DFT results

We ran LDA+SOC on Na₃NiO₂ [P4₂/mnm] and found that its density of states within about 0.4 eV of the Fermi energy is 0.481 states/eV per atom, its highest spin magnetic moment among all atomic sites is 0.753 μB and its largest absolute orbital contribution to an atom's magnetic moment is 0.100 μB.
We ran SG4 on TaRu₄Al₃ [Cmmm] (remark: doubtful) and found that its density of states within about 0.4 eV of the Fermi energy is 0.539 states/eV per atom.
When PtCu₁₅ [P-6m2] is calculated with PBEsol+SOC, the density of states within about 0.4 eV of the Fermi energy is 0.359 states/eV per atom.
When Hf₄FeGa [P4/mcc] is calculated with MN15-L, the density of states within about 0.4 eV of the Fermi energy is 0.993 states/eV per atom.
When Ti₃NbAlCo [Amm2] is calculated with r²SCAN, the density of states within about 0.4 eV of the Fermi energy is 0.938 states/eV per atom, the spin polarization near the Fermi level is 7.34 % and the highest spin magnetic moment among all atomic sites is 1.691 μB.
When ScCoGeC [Pmc2₁] is calculated with r2SCAN+rVV10, the density of states within about 0.4 eV of the Fermi energy is 0.525 states/eV per atom.
When Mo₆Pt₇ [R-3m] (at the lattice parameters of Ta₆Pt₇) is calculated with OFR2, the density of states within about 0.4 eV of the Fermi energy is 0.932 states/eV per atom.
We ran TM on Mn₂PtCu₈ [C2/m] (remark: not the ground state) and found that its density of states within about 0.4 eV of the Fermi energy is 0.452 states/eV per atom, its spin polarization near the Fermi level is -27.73 % and its highest spin magnetic moment among all atomic sites is 3.669 μB.